Simulation summary

r2SCAN meta-GGA predicts that Mg4Ir2InSn [#187] has an Im ε_inter at ħω = 0.5 eV of 45, an Im ε_inter at ħω = 0.75 eV of 28, an Im ε_inter at ħω = 1 eV of 18, an Im ε_inter at ħω = 1.25 eV of 12, an Im ε_inter at ħω = 1.5 eV of 12 and an Im ε_inter at ħω = 2 eV of 15.
r2SCAN meta-GGA predicts that Zr5Al3P [#193] has an Im ε_inter at ħω = 3 eV of 12 and an Im ε_inter at ħω = 5 eV of 9.9.